Calculated properties

Q: What does MACE-MPA-0 (machine-learned potential) give for La substituting for Ba (site 3 of 3) in Ba4Nb2O9 (No. 176) (1-in-8 replacement)?
A: The substitution energy is -1.73 eV.

Task: estimate the GGA-PBEsol result for Cd substituting for Al (next to 4 Cu and 4 Ir) in Al3CoCuIr (No. 99) (1-in-12 replacement).
Answer: substitution energy 1.55 eV

Q: What does MACE-MPA-0+D3(BJ) (machine-learned potential) give for Cu substituting for Zn (site 2 of 2) in MgZn2O3 (R3) (1 in 8)?
A: The substitution energy is 2.42 eV.

Task: estimate the PET-OMat-S (machine-learned potential) result for S substituting for Sb in Al3As2Sb (No. 119) (1-in-5 replacement).
Answer: substitution energy -1.12 eV

Q: What does GGA-PBEsol give for Hg substituting for In in InGa3Al2N6 (P-4m2) (1 in 4) (remark: doubtful: it includes the strain energy of another functional's geometry)?
A: The substitution energy is 2.94 eV.

Q: What does PET-MAD-S 1.6 (machine-learned potential) give for S substituting for N in Cu4N4Sn (No. 215) (1-in-16 replacement)?
A: The substitution energy is -1.92 eV.

Task: estimate the GGA-PBE result for Ga substituting for Zn in Pt6SnZn (No. 123) (1-in-4 replacement).
Answer: substitution energy -0.43 eV

Task: estimate the GGA-PBEsol result for Hf substituting for Y in AsCuPY (No. 129) (1-in-8 replacement).
Answer: substitution energy 0.98 eV

Task: estimate the GGA-PBEsol result for Pb substituting for Bi in demicheleite-(Br) (BiBrS) (1-in-8 replacement) (remark: doubtful: it includes the strain energy of another functional's geometry).
Answer: substitution energy 0.73 eV

Task: estimate the PET-OMAD-S (machine-learned potential) result for Sb substituting for Bi in KBi2 (Fd-3m) (1 in 16).
Answer: substitution energy 0.07 eV

Task: estimate the GGA-PBE result for P substituting for Si in 3C-CSi (1-in-27 replacement).
Answer: substitution energy 1.34 eV

Task: estimate the PBE+D3(BJ) result for Br substituting for Se (site 4 of 5) in ordered ZrSnS1.5Se2.5 (No. 1) (1-in-10 replacement).
Answer: substitution energy -0.47 eV